Calculated properties

Formula	Symmetry	Method	Remark	E_mix (ref. CaPtPdGe2 and CaPtNiGe2, both I-4m2) [meV atom⁻¹]
PdNi2Pt3Ca3Ge6	F222, No. 22	HSE06	doubtful: it includes the strain energy of another functional's geometry	-9.603